With rSCAN, we obtain for a sheet of AlP (aluminium phosphide) an electron affinity of 2.83 eV. With PBE+SOC, we obtain for a sheet of TlGaTe2 (remark: doubtful) an electron affinity of 4.19 eV. With PBE, we obtain for a sheet of MoSSe (remark: doubtful) an electron affinity of 4.30 eV. Calculations on a sheet of Zr2SSe3 with PBEsol yield an electron affinity of 5.27 eV. With LDA, we obtain for a sheet of ZrTiSn2Se8 an electron affinity of 5.57 eV. Calculations on a sheet of As2Te2Se with HSE06 yield an electron affinity of 3.90 eV. Calculations on a sheet of Sb2Te3 (antimony(III) telluride) with r2SCAN yield an electron affinity of 3.94 eV. With PBE, we obtain for a sheet of InS an electron affinity of 4.70 eV. Calculations on a sheet of ordered PbS0.5Se0.5 (+1% uniaxial strain along a shortest lattice vector) with LDA (remark: doubtful) yield an electron affinity of 3.51 eV. With PBE, we obtain for a sheet of CdI2 (cadmium(II) iodide) an electron affinity of 3.74 eV. With WC, we obtain for a sheet of GeBiSbTe4 (+2% biaxial strain in its plane) (remark: doubtful) an electron affinity of 4.58 eV. With r2SCAN+rVV10, we obtain for a sheet of SnSSe (remark: doubtful) an electron affinity of 5.33 eV.